## monoclinic NbMo2Pt2Ga6 [No. 8]
r²SCAN results
average Ga-site bond length (12 nearest neighbors): 2.808 Å

## MnAu3Ga [P21/m]
r²SCAN results
average Ga-site bond length (12 nearest neighbors): 2.878 Å